DFT results

We ran DFT (PBEsol) on europium-doped Hf0.5Zr0.5O2, monoclinic P21/c polymorph, 6.25% cation-site substitution, 1.56% of O sites vacant as compensation (fully relaxed, single Hf15Zr15Eu2O63 SQS) and found that its mean static k value at fixed strain is 19.3, its smallest principal component of the clamped static dielectric tensor is 16.0, its intermediate principal component of the static permittivity tensor (clamped) is 20.1 and its largest principal static dielectric constant at fixed strain is 21.7. We ran PBEsol on rescaled r2SCAN geometries on a free-standing 1.57 nm diameter [110] nanowire of copper (No. 225) (43 atoms per unit cell, T = 300 K, transport along the wire axis) (remark: not checked against measurements) and found that its Sharvin conductance at a Fermi-level offset of -0.2 eV is 27.4 G₀, its Sharvin conductance at a Fermi-level offset of -0.1 eV is 27.6 G₀, its Sharvin conductance at a Fermi-level offset of +0.1 eV is 29.1 G₀ and its Sharvin conductance at a Fermi-level offset of +0.2 eV is 28.6 G₀. We ran LAK on r2SCAN geometries on a Zn atom (bonded to 4 O; 3.91 Å from the defect) at interstitial H (charge -1; as H on metal; nearest metals In at 1.8 Å, In at 2.3 Å, In at 2.4 Å, Zn at 2.7 Å and In at 3.4 Å) in amorphous 5:1:3 indium-gallium-zinc oxide (remark: such values missed their lab check; a learned potential made the glass; usually not the lowest form at this charge; includes a lasting rearrangement of the glass) and found that its zinc-67 quadrupolar coupling C_Q is 24.4 MHz. When an O-site vacancy in IGZO (No. 10) (cation-ordered structure, O site coordinated by 1 Ga + 3 In, average distance 2.15 Å, total magnetic moment 0 μB for q = +2 and 1 μB for q = +1, metastable configuration for q = +1) is calculated with HISS (remark: one charge is never the lowest (negative U); this method missed its lab check), the (2+/+) level relative to the valence band maximum is 3.55 eV and the (2+/+) level's depth below the conduction band minimum is 0.49 eV.